Calculated properties

Crystal & Symmetry & Method & Remark & Energy of mixing ΔE_mix (reference states: BaSrMo2O8 and BaSrW2O8, both in space group I-4m2) [meV atom⁻¹] \\
\hline
BaSrMoWO8 & I-4m2 & PBE0 & doubtful: it includes the strain energy of another functional's geometry & -1.177 \\